Calculated properties

r²SCAN with HSE06 band edges predicts that interstitial Sc in ScWN3 in R3c (in equilibrium with the phases into which the crystal would decompose) (remark: further charges may be stable) has a defect formation energy ΔH_D,q (q = +3, E_F = E_V) of -2.60 eV, a defect formation energy ΔH_D,q (q = +2, E_F = E_V) of -0.46 eV and a defect formation energy ΔH_D,q (q = +1, E_F = E_V) of 1.25 eV.

r²SCAN with HSE06 band edges predicts that O on S's site in Dy2OS2 in Pnma (site 4c at 0.4 0.25 0.01, in the growth that favours it most) has a defect formation energy ΔH_D,q (q = +1, E_F = E_V) of 1.01 eV and a defect formation energy ΔH_D,q (q = 0, E_F = E_V) of 1.24 eV.

r²SCAN+rVV10 with HSE06 band edges gives a native In interstitial in tetragonal In5AgSe8 in No. 111 (growth conditions giving the lowest defect formation energy) (remark: further charges may be stable) a defect formation energy ΔH_D,q (q = +3, E_F = E_V) of -1.84 eV, a defect formation energy ΔH_D,q (q = +2, E_F = E_V) of -0.80 eV, a defect formation energy ΔH_D,q (q = +1, E_F = E_V) of 0.32 eV and a defect formation energy ΔH_D,q (q = 0, E_F = E_V) of 1.49 eV.

r²SCAN with HSE06 band edges gives a substitutional Sn impurity at the Bi site in rhombohedral HfBi2CaO6 in No. 146 (Wyckoff 3a (0, 0, 0.71), at the chemical potential limit that most favors the defect) a defect formation energy ΔH_D,q (q = +1, E_F = E_V) of -0.77 eV.

r²SCAN with HSE06 band edges predicts that a Sn-on-Hf antisite in triclinic SnHf3Sr4O12 in No. 2 (Wyckoff 1a (0, 0, 0), at the chemical potential limit that most favors the defect) (remark: further charges may be stable) has a defect formation energy ΔH_D,q (q = 0, E_F = E_V) of 0.00 eV.

r²SCAN with HSE06 band edges gives La on Ba's site in Ba2InTaO6 in Fm-3m (in the growth that favours it most) (remark: further charges may be stable) a defect formation energy ΔH_D,q (q = +1, E_F = E_V) of -2.69 eV.

r²SCAN with HSE06 band edges predicts that a substitutional S impurity at the N site in tetragonal Ca3BN3 in No. 123 (growth environment most conducive to this defect, lattice site 1c (0.5, 0.5, 0)) has a defect formation energy ΔH_D,q (q = +1, E_F = E_V) of -0.11 eV.

r²SCAN with HSE06 band edges predicts that a substitutional Sb impurity at the Ge site in tetragonal CdGeN2 (cadmium germanium nitride) in No. 122 (chemical potentials set by the host's decomposition products) (remark: further charges may be stable) has a defect formation energy ΔH_D,q (q = +1, E_F = E_V) of -0.10 eV.

r²SCAN with HSE06 band edges predicts that a native O interstitial in monoclinic BaTi5O11 (barium pentatitanate) in No. 14 (growth conditions giving the lowest defect formation energy) (remark: further charges may be stable) has a defect formation energy ΔH_D,q (q = +3, E_F = E_V) of -1.86 eV, a defect formation energy ΔH_D,q (q = +2, E_F = E_V) of -0.49 eV and a defect formation energy ΔH_D,q (q = +1, E_F = E_V) of 0.90 eV.

r²SCAN with HSE06 band edges gives Gd on Sr's site in Sr6ScAl(BO3)6 in R-3 (in the growth that favours it most) a defect formation energy ΔH_D,q (q = +1, E_F = E_V) of -3.49 eV, a defect formation energy ΔH_D,q (q = 0, E_F = E_V) of 2.20 eV and a defect formation energy ΔH_D,q (q = -1, E_F = E_V) of 8.04 eV.

r²SCAN+rVV10 with HSE06 band edges gives a substitutional Bi impurity at the Mo site in 2H-moly disulfide (growth conditions giving the lowest defect formation energy) a defect formation energy ΔH_D,q (q = -1, E_F = E_V) of 4.94 eV, a defect formation energy ΔH_D,q (q = -2, E_F = E_V) of 6.19 eV and a defect formation energy ΔH_D,q (q = -3, E_F = E_V) of 7.83 eV.

r²SCAN with HSE06 band edges gives a substitutional Sn impurity at the Zn site in rhombohedral ZnInGaO4 (IGZO) in No. 160 (growth conditions giving the lowest defect formation energy) (remark: further charges may be stable) a defect formation energy ΔH_D,q (q = 0, E_F = E_V) of 1.08 eV.

r²SCAN with HSE06 band edges gives a substitutional Y impurity at the Ba site in tetragonal Au2BaO4 in No. 88 (chemical potentials set by the host's decomposition products) (remark: further charges may be stable) a defect formation energy ΔH_D,q (q = +1, E_F = E_V) of 0.06 eV.

r²SCAN with HSE06 band edges gives a substitutional F impurity at the O site in tetragonal BiCuOSe (bismuth copper selenium oxide) in No. 129 (growth conditions giving the lowest defect formation energy) a defect formation energy ΔH_D,q (q = +1, E_F = E_V) of 0.19 eV.

r²SCAN with HSE06 band edges predicts that Gd on Zn's site in chalcopyrite ZnSnN2 in I-42d (in equilibrium with the phases into which the crystal would decompose) (remark: further charges may be stable) has a defect formation energy ΔH_D,q (q = +1, E_F = E_V) of -0.14 eV and a defect formation energy ΔH_D,q (q = 0, E_F = E_V) of 1.02 eV.

r²SCAN with HSE06 band edges gives a substitutional Nb impurity at the Ti site in triclinic ordered Hf0.25Ti0.75O2 in No. 2 (most favourable growth environment for this defect, position 2i, (x, y, z) = (0.24, 0.79, 0.03)) (remark: further charges may be stable) a defect formation energy ΔH_D,q (q = +1, E_F = E_V) of -3.48 eV.

r²SCAN with HSE06 band edges gives a native O interstitial in monoclinic BiYO4 in No. 13 (chemical potentials set by the host's decomposition products) (remark: further charges may be stable) a defect formation energy ΔH_D,q (q = +2, E_F = E_V) of -0.73 eV.

r²SCAN+rVV10 with HSE06 band edges predicts that a native O interstitial in tetragonal Bi2OS2 in No. 129 (growth conditions giving the lowest defect formation energy) has a defect formation energy ΔH_D,q (q = +4, E_F = E_V) of 0.18 eV and a defect formation energy ΔH_D,q (q = +3, E_F = E_V) of 0.82 eV.

r²SCAN with HSE06 band edges gives a substitutional Al impurity at the Ti site in tetragonal TiHfBa2O6 in No. 99 (growth conditions giving the lowest defect formation energy) a defect formation energy ΔH_D,q (q = 0, E_F = E_V) of 1.47 eV.

r²SCAN with HSE06 band edges gives a substitutional O impurity at the N site in tetragonal TiMg3SrN4 in No. 88 (16f position, fractional coordinates 0.08, 0.08, 0.94, synthesis conditions most favouring the defect) (remark: further charges may be stable) a defect formation energy ΔH_D,q (q = 0, E_F = E_V) of 1.30 eV.

r²SCAN with HSE06 band edges predicts that a substitutional Na impurity at the Ba site in aragonite-type barium carbonate (growth conditions giving the lowest defect formation energy) (remark: further charges may be stable) has a defect formation energy ΔH_D,q (q = 0, E_F = E_V) of 1.10 eV.

r²SCAN with HSE06 band edges gives a substitutional S impurity at the N site in monoclinic VSr2N3 in No. 15 (8f position, fractional coordinates 0.22, 0.34, 0.37, synthesis conditions most favouring the defect) (remark: further charges may be stable) a defect formation energy ΔH_D,q (q = +1, E_F = E_V) of -0.14 eV.

r²SCAN with HSE06 band edges gives a substitutional Nb impurity at the Zr site in triclinic SrZrP2O8 in No. 2 (growth conditions giving the lowest defect formation energy) a defect formation energy ΔH_D,q (q = +1, E_F = E_V) of -3.01 eV, a defect formation energy ΔH_D,q (q = 0, E_F = E_V) of 0.55 eV and a defect formation energy ΔH_D,q (q = -1, E_F = E_V) of 5.39 eV.

r²SCAN with HSE06 band edges predicts that a substitutional Mg impurity at the In site in monoclinic InLi4AsO6 in No. 5 (growth conditions giving the lowest defect formation energy) (remark: further charges may be stable) has a defect formation energy ΔH_D,q (q = 0, E_F = E_V) of 0.84 eV and a defect formation energy ΔH_D,q (q = -1, E_F = E_V) of 2.07 eV.